formula	system	theory	remark	energy of the pre-reaction complex relative to the gas-phase molecule and the bare glass [eV]
a-Ta₂O₅	reaction Ta-O + NH3 → Ta-NH2 + H-O of one molecule with one Ta-O bond, one site chosen for a low-lying TS, d(Ta–O) = 2.04 Å, ∠Ta–O–Ta = 159°, 6 O on the attacked Ta, 2 Ta on the leaving O	rev-vdW-DF2 on r2SCAN+rVV10 geometries	not checked against measurements; a learned potential made the glass; other bonds change too; the search is unsure in glasses with a metal; includes a lasting rearrangement of the glass	-0.51
phosphosilicate glass with one P to eight Si (modelled as Si32P4O74)	reaction Si-O + HCl → Si-Cl + H-O of one molecule with one Si-O bond, at one 1.63 Å bond picked for a low transition state, with the attacked Si bonded to 4 O, and the leaving O to 2 Si at an angle of 127° to the bond	rev-vdW-DF2 on r2SCAN+rVV10 geometries	not checked against measurements; the glass is a bond-switching model	-0.30
H-containing amorphous SiOCN (11 at.% H, simulated as Si₄₀O₄₀N₁₈C₁₀H₁₄)	reaction Si-C + H2O → Si-OH + H-C of one molecule with one Si-C bond, at one 1.88 Å bond picked as typical, with the attacked Si bonded to 2 O, 1 N and 1 C, and the leaving C to 4 Si at angles of 105°, 111° and 122° to the bond	rev-vdW-DF2 on r2SCAN+rVV10 geometries	not checked against measurements; the glass is a bond-switching model	-0.33
FSG dielectric (SiOF) with [F] = 7 at.% (Si₃₆F₈O₆₈)	reaction Si-F + HCl → Si-Cl + HF of one molecule with one Si-F bond, single site chosen for low TS energy, bond length: 1.58 Å, attacked Si coordination: F 1.58 Å, O 1.61 Å, O 1.61 Å, O 1.61 Å, leaving F coordination: 1 Si	rev-vdW-DF2 on r2SCAN+rVV10 geometries	not checked against measurements; the glass is a bond-switching model	-0.34
a-SiCN:H with 21 at.% H (modeled as Si₄₆N₃₂C₂₆H₂₈)	reaction Si-C + HF → Si-F + H-C of one molecule with one Si-C bond, at a representative 1.91 Å Si–C bond, with the attacked Si coordinated by 2 N and 2 C, and the leaving C by 4 Si at 98°, 118° and 137° to that bond	rev-vdW-DF2 on r2SCAN+rVV10 geometries	not checked against measurements; the glass is a bond-switching model; this glass's gap and easiest reactions may be those of defects	0.31
a-SiCN:H with 39 at.% H (modeled as Si₃₆N₂₂C₂₈H₅₄)	reaction Si-N + HF → Si-F + H-N of one molecule with one Si-N bond, cleavage of one typical 1.73 Å bond between the attacked Si (bonded to 1 H, 3 N) and N (bonded to 3 Si, at 100° and 131° to the cleaved bond)	rev-vdW-DF2 on r2SCAN+rVV10 geometries	not checked against measurements; the glass is a bond-switching model	-0.55
hydrogenated amorphous silicon carbide (a-SiC:H, 42 at.% H, Si₄₀C₄₄H₆₀ cell)	reaction Si-H + H2O → Si-OH + H2 of one molecule with one Si-H bond, for one representative 1.48 Å bond, attacked Si with Si–H 1.48 Å and Si–C 1.85, 1.87 and 1.89 Å, leaving H bonded to 1 Si	r2SCAN+rVV10	not checked against measurements; the glass is a bond-switching model	-0.35
porous organosilicate glass (SiCOH) with two methyl groups to three Si (modelled as Si27C18O45H54)	reaction Si-O + H2 → Si-H + H-O of one molecule with one Si-O bond, at one 1.62 Å bond picked as typical, with the attacked Si bonded to 3 O and 1 C, and the leaving O to 2 Si at an angle of 139° to the bond	r2SCAN on r2SCAN+rVV10 geometries	not checked against measurements; the glass is a bond-switching model	-0.03
BPSG with an atomic ratio B:P:Si = 3:2:14 (modeled as Si₂₈B₆P₄O₇₅)	reaction P=O + HF → P(F)-OH of one molecule with one P=O bond, at one 1.46 Å bond picked for a low transition state and for a low product, with the attacked P bonded to 4 O, and the double bond's O to 1 P	r2SCAN+rVV10	not checked against measurements; the glass is a bond-switching model	-0.56
a-MgAl₂O₄	reaction Mg-O + H2O → Mg-OH + H-O of one molecule with one Mg-O bond, single typical site, bond length 2.05 Å, first shell of target Mg: 5 O, of leaving O: 3 Al and 1 Mg, angles to the bond at O: 96°, 111°, 114°	r2SCAN+rVV10	not checked against measurements; a learned potential made the glass; other bonds change too; the search is unsure in glasses with a metal	0.73
organosilicate glass (SiCOH) with one methyl group to each Si (modelled as Si22C22O33H66)	reaction Si-O + H2 → Si-H + H-O of one molecule with one Si-O bond, at one 1.63 Å bond picked for a low transition state, with the attacked Si bonded to 3 O and 1 C, and the leaving O to 2 Si at an angle of 132° to the bond	PBE0-D3(BJ) on r2SCAN+rVV10 geometries	not checked against measurements; the glass is a bond-switching model	-0.12
CH₂-bridged OSG (SiCOH) with CH₂ at 25% of the bridging sites (modeled as Si₃₂C₁₆O₄₈H₃₂)	reaction Si-C + NH3 → Si-NH2 + H-C of one molecule with one Si-C bond, scission of one 1.88 Å bond chosen for its low-lying transition state, with 1 O and 3 C around the attacked silicon and 2 H and 2 Si around the leaving carbon, whose other bonds lie 103°, 112° and 120° from it	r2SCAN on r2SCAN+rVV10 geometries	not checked against measurements; the glass is a bond-switching model	1.03
amorphous SiO2	reaction Si-O + CH3OH → Si-OCH3 + H-O of one molecule with one Si-O bond, at one 1.63 Å bond picked for a low transition state, with the attacked Si bonded to 4 O, and the leaving O to 2 Si at an angle of 125° to the bond	r2SCAN+rVV10	not checked against measurements; a learned potential made the glass	-0.24
hydrogenated amorphous silicon nitride (SiN:H) with 20% H (modelled as Si44N62H26)	reaction Si-H + HF → Si-F + H2 of one molecule with one Si-H bond, at one 1.47 Å bond picked as typical, with the attacked Si bonded to H at 1.47, N at 1.72, N at 1.75 and N at 1.85 Å, and the leaving H to 1 Si	r2SCAN on r2SCAN+rVV10 geometries	not checked against measurements; the glass is a bond-switching model; other bonds change too	-0.02
amorphous SiBCN with 8% H (modelled as Si28B24N54C8H10)	reaction Si-C + NH3 → Si-NH2 + H-C of one molecule with one Si-C bond, at one 1.82 Å bond picked as typical, with the attacked Si bonded to 3 N and 1 C, and the leaving C to 2 B and 2 Si at angles of 104°, 111° and 119° to the bond	r2SCAN+rVV10	not checked against measurements; the glass is a bond-switching model; other bonds change too; this glass's gap and easiest reactions may be those of defects	8.32
Si-rich a-SiN:H with 13 at.% H (Si₅₂N₅₆H₁₆ model)	reaction Si-N + HF → Si-F + H-N of one molecule with one Si-N bond, one Si–N bond (1.75 Å) chosen for a low-lying TS, with 3 N and 1 Si around the attacked Si and 3 Si around the leaving N, whose other bonds lie at 113° and 116° to it	rev-vdW-DF2 on r2SCAN+rVV10 geometries	not checked against measurements; the glass is a bond-switching model	-0.74